Computed values

With DFT-HSE06, we obtain for indium sulfide (InS) [I4/mcm] a calculated least direct gap of 0.74 eV, a density of 4.70 g/cm³ and an energy above competing phases of 131 meV/atom. In the lab, InS (Pnnm) shows a density of 5.18 g/cm³. In the lab, InS (β, orthorhombic) shows a smallest direct gap of 2.58 eV.
Calculations on lithium copper sulfide (LiCuS) [P6_3/mmc] with DFT-HSE06 yield a calculated least direct gap of 2.15 eV.
Calculations on potassium zinc phosphide (KZnP) [P6_3/mmc] with DFT-HSE06 yield a calculated least direct gap of 1.77 eV.
With r²SCAN+rVV10, we obtain for potassium lithium beryllium fluoride (KLiBe2F6) [P-1] a calculated least direct gap of 7.07 eV.
With DFT-HSE06, we obtain for BaNH [I4mm] a calculated least direct gap of 2.69 eV.
Calculations on thallium silver zirconium telluride (TlAgZrTe3) [Cmc2_1] with DFT-HSE06 yield a calculated least direct gap of 0.88 eV.
Calculations on Li2 O6 Sb1 Ta1 [R3] with DFT-HSE06 yield a calculated least direct gap of 5.32 eV.
With DFT-HSE06, we obtain for Ag2 As1 F5 O1 [Imm2] a calculated least direct gap of 3.26 eV.
With DFT-r2SCAN, we obtain for cesium titanium phosphide (Cs2TiP2) [Ibam] a calculated least direct gap of 0.64 eV.
Calculations on La2IO6Cl [P21212] with DFT-r2SCAN yield a calculated least direct gap of 3.23 eV.
With DFT-HSE06, we obtain for BaSn2I6 [R-3m] a calculated least direct gap of 2.56 eV.
Calculations on the Na-Ba-Bi compound NaBaBi [Pnma] with HSE06+D3 yield a calculated least direct gap of 1.07 eV, a density of 6.07 g/cm³ and an energy above competing phases of -90 meV/atom.
Calculations on Cl1 F1 I1 Rb1 [Cm] with DFT-HSE06 yield a calculated least direct gap of 3.73 eV.
Calculations on Ba3 H4 S5 [P-3m1] with HSE06+D3 yield a calculated least direct gap of 3.98 eV and a density of 3.15 g/cm³.
Calculations on Ca1 Ge2 S5 [Fd-3m] with DFT-HSE06 yield a calculated least direct gap of 3.14 eV.
Calculations on cubic perovskite RbCaH3 with r²SCAN+rVV10 yield a calculated least direct gap of 3.71 eV.
Calculations on I1 P1 Pt1 [F-43m] with DFT-HSE06 yield a calculated least direct gap of 1.31 eV.
Calculations on rubidium indium molybdenum oxide (RbInMo2O8) [P-3] with DFT-HSE06 yield a calculated least direct gap of 5.71 eV.
With DFT-HSE06, we obtain for lithium manganese arsenide (LiMnAs) [P4/nmm] a calculated least direct gap of 1.82 eV.
With DFT-HSE06, we obtain for Br2 H4 In1 N1 [P-4m2] a calculated least direct gap of 2.24 eV.
With DFT-HSE06, we obtain for lead titanium oxide (PbTi2O5) [Pmmn] a calculated least direct gap of 3.98 eV.
With DFT-HSE06, we obtain for I1 O2 Ta1 [Imm2] a calculated least direct gap of 1.63 eV.
Calculations on cesium aluminum telluride (CsAlTe2) [I-4m2] with DFT-HSE06 yield a calculated least direct gap of 2.17 eV.
With DFT-r2SCAN, we obtain for lutetium fluoride (LuF3) [Pm-3m] a calculated least direct gap of 6.65 eV.